Simulation summary

outward H diffusion at Ru(101̄1), H coverage 1.5 nm⁻², lowest-energy subsurface site (depth ≤ 2.15 Å) → lowest-energy adsorption site; BEEF-vdW on rescaled rev-vdW-DF2 geometries (remark: the same calculation in rev-vdW-DF2 missed its lab check); overall barrier height excluding zero-point energy: 0.48 eV
hydroxylated α-Al₂O₃(0001) surface bearing 15.3 bridging OH per nm², reaction O-H* + Ta(OEt)5 → O-Ta(OEt)4* + EtOH (first ligand exchange), lateral cell size 1.37 nm²; r2SCAN+rVV10 (remark: this method missed its lab check on barriers; the path ends above the lowest product, and the step's own rise may be far lower); overall activation energy (maximum energy increase from any state to any later state, including desorption): 1.64 eV
a-HfO₂ surface, F surface density 6.7 nm⁻², ligand transfer F* + Hhfac → hfac* + HF, which hands hfac to a top Hf atom (originally bonded to 5 F and 1 O), A = 1.19 nm² per surface cell; ωB97M-V//r2SCAN+rVV10 (remark: r2SCAN+rVV10 missed its lab check on barriers; a higher saddle may lie on the way; a lower path may exist; a more strongly bound state lies off this path; one patch of a glass that a learned potential made; the barrier may be largely the molecule's release from another site; the surface is metastable, as it has a lower form); overall energy barrier, desorption included (largest energy rise from any state to any later state): 1.12 eV
(101) face of α-cristobalite (SiO₂) bearing 4.9 single silanols (≡Si–OH) per square nanometre, reaction O-InMe2* + H2O2 → O-InMe(OMe)* + H2O (oxidant's insertion; following O-H* + InMe3 → O-InMe2* + CH4; the grafted In is bonded to one O and one OH of the surface), lateral cell size 1.63 nm²; HSE06-D3(BJ)//r2SCAN+rVV10 with a CCSD(T) cluster correction (remark: not checked against measurements; a higher saddle may lie on the way; other bonds change too; the path ends above the lowest product, and the step's own rise may be far lower); overall activation energy (maximum energy increase from any state to any later state, including desorption): 1.55 eV
O in-diffusion at the Si-terminated (101̄1) surface of hexagonal MoSi₂, O coverage 1.4 × 10¹⁴ cm⁻², on-surface → subsurface (to 2.15 Å depth), lowest-energy site for each; BEEF-vdW on rescaled rev-vdW-DF2 geometries (remark: not checked against measurements; the saddle leads to a state with a displaced host atom); overall barrier height excluding zero-point energy: 2.64 eV
β-phase Si₃N₄(0001) with mixed surface termination, 6.0 NH₂ plus 6.0 NH per nm², etch step (*N)2(*NH)Si(NH2) + HF(g) + H2O(g) → (*N)2SiF(NH2)···*NH2 + H2O(g) (HF adding across the Si-N back bond (to *NH), with H2O as the proton's relay), A = 1.50 nm² per surface cell; RPBE//r2SCAN+rVV10 (remark: r2SCAN+rVV10 missed its lab check on barriers; a better way to the gas may need less; a lower path may exist); overall energy barrier, desorption included (largest energy rise from any state to any later state): 1.72 eV
hydroxylated β-Ga₂O₃(010) with 5.8 terminal and 5.8 bridging OH/nm², reaction O-Ga(NMe2)2* + H2O → O-Ga(NMe2)(OH)* + HNMe2 (co-reactant's ligand exchange; following O-H* + Ga(NMe2)3 → O-Ga(NMe2)2* + HNMe2; the grafted Ga is bonded to one O and one OH of the surface), lateral cell area of 1.37 nm²; RPBE//r2SCAN+rVV10 (remark: r2SCAN+rVV10 missed its lab check on barriers; a higher saddle may lie on the way; other bonds change too; the path ends above the lowest product, and the step's own rise may be far lower; the saddle covers only a later part of the step); overall activation energy, largest rise from any state to a later one, with desorption included: 0.59 eV